## anatase TiO₂(001) with 7.0 HF per nm² adsorbed on the clean surface, 1.28 nm^2 surface supercell
r2SCAN+rVV10 results
remark: a rebuilt layer, which a real surface needn't reach; from a provisional projection; the starting surface has a lower form
initial-state average ICOHP of the back bonds to Ti left unbroken, for surface O that gains 1 added H neighbours: -2.69 eV
average O-Ti back-bond ICOHP after surface modification (unbroken bonds, surface O with 1 added H): -5.51 eV